hexagonal SrPd₆Si₄ [P6̄m2, #187], Pt-for-Pd substitution (Pt_Pd) (12-fold site), sublattice concentration 1/18 by HSE06 (remark: doubtful: it includes the strain energy of another functional's geometry) → energy of substitution -0.22 eV
cubic Co₈Ga₇Ni [Fd3̄m, #227], long dopant–dopant distance by PBEsol+DMFT → max. long-lived d moment (PM state) 0.252 μ_B, highest instantaneous on-site magnetic moment of the d electrons 1.408 μ_B
orthorhombic Ti₃MoIr [Cmcm, #63] by PBEsol → incompressibility 185 GPa
orthorhombic cobalt tellurite [Pnma, #62], (001) surface plane, 10.5 Å slab by r2SCAN (remark: not the ground state) → IP 5.05 eV
monoclinic SrMg₇Al₅ [Cm, #8], neutral Al-on-Mg antisite (Al_Mg) (next to 4 Al, 9 Mg and 1 Sr), cell size N_atoms = 26 by r2SCAN → average nearest-neighbor outward relaxation at the defect site -0.022 Å, largest displacement of a host atom 0.091 Å
tetragonal Ta₅Mo₄Co [P4/mmm, #123], (110) surface plane, 4.5 Å slab by HSE06 → calculated energy gap 0.00 eV
orthorhombic Bi₂OS₂ [Cmme, #67] by rVV10 → a 5.662 Å, unit-cell parameter b 5.678 Å, c lattice constant 14.16 Å
rhombohedral In₂GaP₃ [R3, #146], Pb-for-In substitution (Pb_In) (site 2 of 2), sublattice concentration 1/16 by PBEsol → energy of substitution 1.54 eV
tetragonal HfZrIr₂Sb₂ [P4̄2m, #111] by HSE06 → calculated energy gap 0.00 eV
orthorhombic SrIrSi₃ [Fmm2, #42] by PET-MAD-S 1.6 (machine-learned potential) → V/N 18.3 Å^3/atom
L10 VRh by r2SCAN+rVV10 (remark: doubtful: it includes the strain energy of another functional's geometry) → E_f -0.40 eV/atom
NbPt6Ga [P4/mmm], neutral Pt vacancy (next to 4 Ga and 8 Pt), 32-atom cell, from the pure elements by HSE06 (remark: doubtful: it includes the strain energy of another functional's geometry) → defect formation enthalpy ΔHf 1.49 eV
Ta3Ti2VC6 [P-1] by r2SCAN → a 3.100 Å, unit-cell parameter b 5.341 Å, c lattice constant 8.173 Å
orthorhombic Ga₃AlNAs₃ [Pmm2, #25] by r2SCAN → a 3.777 Å, unit-cell parameter b 3.841 Å, c lattice constant 10.54 Å
tetragonal CoPt₅Ni₄ [P4/mmm, #123] by r2SCAN → net spin moment 0.78 μ_B/atom
sphalerite-type cadmium selenide by r2SCAN → E_f -0.75 eV/atom [experimental value: CdSe (hexagonal, P63mc): formation enthalpy -136 kJ/mol, or -0.705 eV/atom]
orthorhombic Nb₂TiVO₈ [Imm2, #44], (010) surface plane, 10.0 Å slab by r2SCAN (remark: doubtful: a label or description may not fit the structure that was computed) → E_surf 0.93 J/m²
Sr3FeCu2O9 [P-3], neutral Sr vacancy (site 2 of 2), 45-atom cell, from the pure elements by PBEsol → defect formation enthalpy ΔHf 9.10 eV
rhombohedral CoPt₃ [R3̄m, #166] by PBEsol → near-Fermi-level density of states (DOS, window half-width ≈ 0.2 eV) 1.124 states/eV per atom, mean Fermi velocity ⟨vF⟩ 4.138 10⁵ m/s, degree of spin polarisation around EF -20.39 %, maximum atom-resolved spin moment 1.989 μ_B [experimental value: CoPt3 (L1_2 ordered, Pm-3m): ordered moment 1.64 μB (for Co, bulk, chemically ordered, polarized neutron scattering)]
Y3Ge2Si2 [C2/m] by PBEsol → incompressibility 90 GPa
rhombohedral Pd₃Au₂In₂Sn [R3m, #160], (112̄0) surface plane, 8.8 Å slab by r2SCAN (remark: doubtful: the cells may differ in a second way, such as a distortion that only some of them made, so their differences needn't come from the stated change) → near-Fermi-level density of states (DOS, window half-width ≈ 0.2 eV) 0.400 states/eV per atom
tetragonal CaMgSb [I4/mmm, #139], Sc-for-Ca substitution (Sc_Ca), sublattice concentration 1/18 by HSE06 → near-Fermi-level density of states (DOS, window half-width ≈ 0.4 eV) 0.160 states/eV per atom
tetragonal Ca₂RhNiGe₂ [P4̄m2, #115], Fe-for-Rh substitution (Fe_Rh), sublattice concentration 1/4 by SevenNet-0 (machine-learned potential) → energy of substitution 1.26 eV
hexagonal SrPt₃Si₂ [P6₃/mmc, #194], (101̄0) surface plane, 3.6 Å slab by r2SCAN → near-Fermi-level density of states (DOS, window half-width ≈ 0.2 eV) 0.681 states/eV per atom
orthorhombic Rb₂PdF₃Cl [Amm2, #38], (110) surface plane, 3.5 Å slab by HISS → calculated minimum direct band gap 5.399 eV
hexagonal LiBaP [P6̄m2, #187] by r2SCAN+rVV10 → calculated widest DOS gap near the Fermi level EF 1.010 eV, calculated highest occupied to lowest unoccupied eigenvalue gap 1.010 eV
monoclinic TiSn₄S₈Se₂ [C2/m, #12], freestanding sheet, number of layers: 2 by r2SCAN+D3(BJ) → cleavage energy Ecl 0.31 J/m²
monoclinic Pt₄Cu₃Al [C2/m, #12], Co-for-Pt substitution (Co_Pt), sublattice concentration 1/16 by HSE06 (remark: doubtful: the cell isn't fully relaxed) → near-Fermi-level density of states (DOS, window half-width ≈ 0.4 eV) 0.264 states/eV per atom, degree of spin polarisation around EF -5.08 %, cell spin magnetic moment 2.837 μ_B, maximum atom-resolved spin moment 2.522 μ_B
Li2InGaTe4 [I-4], neutral Ga-on-Li antisite (site 2 of 2), 40-atom cell, from the pure elements by LDA (remark: doubtful: it includes the strain energy of another functional's geometry) → defect formation enthalpy ΔHf 2.31 eV
tetragonal NiCu₂Zn₃ [P4/mmm, #123] by optB88-vdW → near-Fermi-level density of states (DOS, window half-width ≈ 0.4 eV) 0.340 states/eV per atom
orthorhombic Hf₂Ta₂C₃N [Pmmm, #47], neutral Ta-on-Hf antisite (Ta_Hf) (next to 4 C and 2 N), cell size N_atoms = 32 by HISS → near-Fermi-level density of states (DOS, window half-width ≈ 0.4 eV) 0.206 states/eV per atom
monoclinic Y₂ScAlN₄ [C2/m, #12], (010) surface plane, 6.5 Å slab by HSEsol (remark: doubtful: the cells may differ in a second way, such as a distortion that only some of them made, so their differences needn't come from the stated change) → calculated minimum direct band gap 1.871 eV